Calculated properties

According to DFT (LDA), NbIr3 (Pm-3m) has a DOS within ~0.2 eV of EF of 0.395 states/eV per atom and an average electron speed at the Fermi level of 6.216 10⁵ m/s. At the hybrid DFT (HSE06) level, VHf₂S₃Se₃ (P3m1, trigonal) (using the VPt₂S₃Se₃ cell parameters) shows a DOS within ~0.2 eV of EF of 0.077 states/eV per atom, a spin polarization ratio near the Fermi energy of 82.46 % and a maximum site-projected spin moment of 1.338 Bohr magnetons. At the DFT (r2SCAN) level, Ir₂Si (Fm3̄m, cubic) shows a DOS within ~0.2 eV of EF of 0.779 states/eV per atom, an average electron speed at the Fermi level of 6.801 10⁵ m/s, a shear modulus (VRH average) of 72.30 GPa, an E_VRH of 199.5 GPa, a stiffness matrix element C11 of 484.6 GPa and a stiffness matrix element C12 of 171.0 GPa. According to DFT-PBEsol, LaSc₂InN (P4/mmm, tetragonal) has a DOS within ~0.2 eV of EF of 0.535 states/eV per atom, a shear modulus (VRH average) of 57.77 GPa, an E_VRH of 143.5 GPa, a stiffness matrix element C11 of 164.0 GPa, a stiffness matrix element C12 of 80.59 GPa and a stiffness matrix element C13 of 36.62 GPa.